Computed values

[r2SCAN] La4InC (space group Cmcm, No. 63): NN La–C separation = 2.46 Å, NN La–In separation = 3.55 Å
[r2SCAN] Sr2CaMg (space group I4/mmm, No. 139): NN Ca–Mg separation = 3.53 Å, NN Sr–Mg separation = 3.56 Å, Sr–Sr nearest-neighbor distance = 4.14 Å
[r2SCAN] lithium bismuthate (space group Pccn, No. 56): NN Li–O separation = 1.92 Å, NN Bi–O separation = 2.08 Å
[r2SCAN] SrMg2Au2Ga2 (space group R-3m, No. 166): NN Au–Ga separation = 2.59 Å, NN Mg–Au separation = 2.82 Å, NN Sr–Ga separation = 3.40 Å
[r2SCAN] Ca4Ag3Au (space group P4/mmm, No. 123): NN Ca–Au separation = 3.13 Å, NN Ca–Ag separation = 3.17 Å
[r2SCAN+rVV10] C11H11ClN2Sn (space group P-1, No. 2): NN H–C separation = 1.08 Å, NN N–C separation = 1.34 Å, C–C nearest-neighbor distance = 1.38 Å, NN N–Sn separation = 2.17 Å, NN Sn–Cl separation = 2.51 Å
[r2SCAN] Na2CoCuH6 (space group P-3m1, No. 164): NN Co–H separation = 1.56 Å, NN Cu–H separation = 1.86 Å, NN Na–H separation = 2.46 Å
[r2SCAN] ZrRh (space group Cmcm, No. 63): NN Zr–Rh separation = 2.68 Å
[r2SCAN] ScIrAl2 (space group Cmcm): NN Ir–Al separation = 2.51 Å, NN Sc–Ir separation = 2.70 Å
[r2SCAN+rVV10] SnGe5Te7 (space group Cmc2_1, No. 36): NN Ge–Te separation = 2.77 Å, NN Sn–Te separation = 2.93 Å
[r2SCAN+rVV10] LiPb2Br6 (space group Pnnm, No. 58): NN Li–Br separation = 2.73 Å, NN Pb–Br separation = 2.92 Å
[r2SCAN+U] K2NpCl7 (space group C2/c, No. 15): NN Np–Cl separation = 2.53 Å, NN K–Cl separation = 3.11 Å
[r2SCAN] ScAgSi (space group Pnma, No. 62): NN Ag–Si separation = 2.55 Å, NN Sc–Si separation = 2.78 Å
[r2SCAN] Sr2NdCu2NbO8 (space group I4/mcm, No. 140): NN Cu–O separation = 1.94 Å, NN Nb–O separation = 1.95 Å, NN Nd–O separation = 2.47 Å, NN Sr–O separation = 2.73 Å
[r2SCAN] magnesium arsenide (space group R-3c, No. 167): NN Mg–As separation = 2.62 Å
[r2SCAN] Cs4RbAg3F12 (space group I4/mmm, No. 139): NN Ag–F separation = 1.99 Å, NN Rb–F separation = 2.54 Å, NN Cs–F separation = 3.23 Å
[r2SCAN] Mn3Pd12Bi (space group P4/mmm, No. 123): NN Mn–Pd separation = 2.74 Å, Pd–Pd nearest-neighbor distance = 2.75 Å, NN Pd–Bi separation = 2.80 Å
[r2SCAN+rVV10] C13H9Cl2N5O2S (space group P-1, No. 2): NN H–N separation = 1.03 Å, NN C–H separation = 1.08 Å, N–N nearest-neighbor distance = 1.29 Å, NN C–N separation = 1.31 Å, C–C nearest-neighbor distance = 1.38 Å, NN O–S separation = 1.43 Å
[r2SCAN] PrCoGe3 (space group I4mm, No. 107): NN Co–Ge separation = 2.28 Å, NN Pr–Ge separation = 3.12 Å
[r2SCAN] Ca3Cu6Ga2 (space group Im-3m, No. 229): NN Cu–Ga separation = 2.51 Å, NN Ca–Cu separation = 2.94 Å
[r2SCAN] AgSO3F (space group P21): NN S–O separation = 1.44 Å, NN S–F separation = 1.58 Å, NN Ag–O separation = 2.40 Å
[r2SCAN] CuCdNp2O8 (space group Cmmm, No. 65): NN Np–O separation = 1.90 Å, NN Cu–O separation = 1.97 Å, NN Cd–O separation = 2.11 Å
[r2SCAN] Th(BH4)3 (space group Fm-3c): NN B–H separation = 1.23 Å, NN Th–H separation = 2.41 Å
[r2SCAN+rVV10] Ag2AuGeTe4 (space group I-42m, No. 121): NN Ge–Te separation = 2.63 Å, NN Au–Te separation = 2.70 Å, NN Ag–Te separation = 2.73 Å
[r2SCAN+rVV10] C7H6AgN5 (space group P2_1/c, No. 14): NN N–H separation = 1.02 Å, NN C–H separation = 1.08 Å, N–N nearest-neighbor distance = 1.29 Å, NN C–N separation = 1.34 Å, C–C nearest-neighbor distance = 1.38 Å, NN Ag–N separation = 2.12 Å
[r2SCAN+U+rVV10] K6VBr8 (space group Fm-3m, No. 225): NN V–Br separation = 2.71 Å, NN K–Br separation = 3.22 Å
[r2SCAN] HfCu2Al5 (space group I4/mmm): NN Cu–Al separation = 2.51 Å, NN Hf–Al separation = 2.86 Å
[r2SCAN+rVV10] Ba2NiIn (space group Cm): NN Ni–In separation = 2.61 Å, NN Ba–Ni separation = 3.21 Å
[r2SCAN] RbBr2F11 (space group I4/mcm): NN Br–F separation = 1.75 Å, NN Rb–F separation = 2.87 Å
[r2SCAN+U] Cs3SrNp2O9 (space group P3m1, No. 156): NN Np–O separation = 1.97 Å, NN Sr–O separation = 2.52 Å, NN Cs–O separation = 3.10 Å
[r2SCAN] Mn3CoRh12 (space group P4/mmm, No. 123): NN Co–Rh separation = 2.64 Å, Rh–Rh nearest-neighbor distance = 2.64 Å, NN Mn–Rh separation = 2.68 Å
[r2SCAN] Na3Tl5 (space group I4/mmm, No. 139): Na–Na nearest-neighbor distance = 3.38 Å, NN Na–Tl separation = 3.38 Å, Tl–Tl nearest-neighbor distance = 3.38 Å